Calculated properties

tetragonal TiZrO4 (space group P4/nbm, tetragonal); vdW-DF-cx (remark: doubtful); hole effective mass (harmonic mean over directions): 2.857 m_0
GaAl4P2Sb3 (space group R3m), (11-20) surface, 8.3 Å film; PBE+D3 (remark: doubtful: it includes the strain energy of another functional's geometry); γ_surf: 0.67 J/m2
orthorhombic InAl2P3 (space group Imm2, orthorhombic), neutral point defect V_P (next to 2 Al and 2 In), periodic cell with 30 atoms; DFT-PBEsol; total magnetic moment per cell: 0.998 Bohr magnetons; highest spin moment of any atom: 0.049 Bohr magnetons
tetragonal Cd4MnTe5 (space group I-4, tetragonal), neutral point defect Cd_Te (next to 4 Cd), relative to the pure elements, supercell of 30 atoms; DFT-PBE (remark: doubtful: it includes the strain energy of another functional's geometry); energy of formation: 2.89 eV
cubic Ni (111) surface (space group Fm-3m, cubic), 8.0 Å thick film; DFT (r2SCAN); calculated E_gap: 0.00 eV; vs experiment: bulk Ni (Fm-3m): band gap = 0 eV (a metal, no gap)
cubic MgLiSn (110) surface (space group F-43m, cubic), 11.2 Å thick film; DFT-PBEsol; work function φ: 4.12 eV
tetragonal Sr2HfZrO6 (space group I4/m, tetragonal); MACE-MPA-0 (machine-learned potential); ΔHf: -3.47 eV atom⁻¹
rhombohedral Sc2ZnGeO6 (space group R3, rhombohedral); DFT-PBE; ΔHf: -2.50 eV atom⁻¹
hexagonal TiMoS4 (space group P-6m2, hexagonal), neutral point defect V_S (next to 3 Mo), periodic cell with 24 atoms; GFN1-xTB (tight binding) (remark: doubtful: it relaxed to a cell whose proportions differ from the given one's by over 8%); density of electronic states g(E) within roughly 0.4 eV on either side of the Fermi level: 0.512 states/eV per atom
tetragonal Si3C2Ge (space group I-4m2, tetragonal); PET-OMAD-S (machine-learned potential); bulk modulus: 151 GPa
tetragonal BaYCu2O5 (space group P4/mmm, tetragonal), point defect Li_Cu, 1 out of 8; DFT-PBEsol; density of electronic states g(E) within roughly 0.4 eV on either side of the Fermi level: 0.465 states/eV per atom
monoclinic Pd2GeSi (space group P21, monoclinic); DFT-PBEsol; ΔHf: -0.43 eV atom⁻¹
tetragonal PbF4 (space group I4/mmm, tetragonal), neutral point defect V_F (1-fold site), periodic cell with 25 atoms; PBE+D3(BJ); total magnetic moment per cell: 0.926 Bohr magnetons; highest spin moment of any atom: 0.192 Bohr magnetons
cubic ReTe2 (110) surface (space group Pa-3, cubic), 6.9 Å thick film; DFT-PBEsol; work function φ: 4.56 eV
monoclinic Zn2BiNbN4 (space group Pm, monoclinic), -0.75% biaxial strain in the (010) plane, indexed on the ordered cell; DFT-PBEsol; unit-cell parameter a: 5.290 angstrom; lattice parameter b: 3.196 angstrom; c-axis lattice parameter: 6.142 angstrom
epsilon-Au3In (100) surface, 9.4 Å thick film; DFT-PBE; work function φ: 4.67 eV
wurtzite GaSb (10-10) surface, 11.2 Å thick film; DFT-PBEsol; EA: 4.10 eV; vs experiment: GaSb (zinc blende, F-43m): electron affinity = 4.06 eV
B2 FeRh (110) surface, 12.6 Å thick film; DFT-PBEsol; net magnetization: 2.11 μ_B/atom
trigonal Ga4SeS3 (space group P3m1, trigonal), neutral point defect Se_S (site 1 of 3), relative to the pure elements, supercell of 32 atoms; DFT (LDA) (remark: doubtful: it includes the strain energy of another functional's geometry); energy of formation: 0.46 eV
Sn6SiGeO16 (space group Pmmm); LAK (remark: doubtful: it includes the strain energy of another functional's geometry); excess enthalpy over a mechanical mixture of Immm Sn3GeO8 and Immm Sn3SiO8: 3.270 meV per atom
rhombohedral Sn2ZrTiO6 (space group R3m, rhombohedral); DFT-PBEsol; mass density: 5.873 g/cm^3; average nearest-neighbor distance ⟨dNN⟩: 2.005 angstrom; unit-cell parameter a: 5.713 angstrom; c-axis lattice parameter: 14.18 angstrom; average distance from Sn to its 3 nearest neighbors: 2.259 angstrom
In2GaP3 (space group Imm2), (010) surface, 6.1 Å film; DFT (r2SCAN); E_vac − E_VBM: 5.23 eV
trigonal In3GaAl2N6 (space group P3m1, trigonal), neutral point defect Al_In (site 2 of 3), relative to the pure elements, supercell of 36 atoms; DFT-PBEsol; energy of formation: -3.24 eV
Zr3CN2 (space group I4/mmm); PET-MAD-S 1.6 (machine-learned potential); Voigt–Reuss–Hill shear modulus: 149.9 GPa; Young's modulus (Voigt–Reuss–Hill average): 364.1 GPa; elastic tensor component C11: 400.0 GPa; elastic tensor component C12: 162.6 GPa; elastic tensor component C13: 79.09 GPa; elastic tensor component C33: 473.4 GPa
CdHfO3 (space group R3c), (11-20) surface, 5.5 Å film; r²SCANh; calculated Eg^dir: 3.384 eV
rhombohedral InScO3 (space group R32, rhombohedral); DFT-PBEsol; unit-cell parameter a: 5.408 angstrom; c-axis lattice parameter: 14.47 angstrom
orthorhombic NbV2As (space group Ama2, orthorhombic); PET-OMAD-S (machine-learned potential); bulk modulus: 178 GPa
rhombohedral Ti3HfCN3 (11-20) surface (space group R3m, rhombohedral), 7.7 Å thick film; DFT-PBE; γ_surf: 2.77 J/m2
tetragonal KMgScN2 (space group P-4m2, tetragonal), neutral point defect V_Mg, relative to the pure elements, supercell of 40 atoms; PET-OMat-S (machine-learned potential); energy of formation: 4.15 eV
ScNbS2Se2 (space group Pm); PBE+D3(BJ); mean atomic volume: 21.1 Å³/atom
monoclinic Sn2Si3 (space group C2/m, monoclinic); DFT-PBEsol; density of electronic states g(E) within roughly 0.4 eV on either side of the Fermi level: 0.144 states/eV per atom
SiGe (space group R-3m), Bi substituting for Ge, 1 in 14; DFT-PBEsol; unit-cell parameter a: 3.943 angstrom; c-axis lattice parameter: 19.40 angstrom; doped-site bond distance d_avg, averaged over the 4 nearest neighbours: 2.674 angstrom; volume change per atom: 2.268 %